Calculated properties

Crystal, Space group, Theory, Remark, Result
V2PtN, R-3m, DFT-r2SCAN, -, average atomic basin volume of vanadium from Bader analysis 8.7 Å³; average atomic basin volume of platinum from Bader analysis 19.8 Å³; average atomic basin volume of nitrogen from Bader analysis 9.4 Å³
Y2Ir2Ga3, C2/m, DFT-r2SCAN, "metallic, and in good metals electrons carry most of the heat", ratio of bulk modulus to shear modulus 2.37; vl 4.34 km/s; shear-wave speed cs 2.26 km/s; average sound velocity 2.53 km/s; characteristic Debye temperature Θ 283 K; minimal lattice thermal conductivity (k_min) 0.70 W m-1 K-1
TlAg2PdF8, Cmmm, DFT-r2SCAN, -, magnetization M 0.00 μB/atom
RbCaZnF6, Imma, DFT-r2SCAN, -, electron band mass 8.90 m_0